DFT results

When the Fe–Ca complex (FeGa–CaGa) in wurtzite GaN (charge -1, spin 5/2, about Cs symmetry, nucleus: Ga with 4 N at 1.89 to 1.97 Å, 3.29 Å from the atom with the most spin, mean of 2 alike) is calculated with r2SCAN on HSE06 geometries, the CQ(⁶⁹Ga) is -10.9 MHz and the spin density integrated over the atom's Voronoi cell is 0.009 electrons.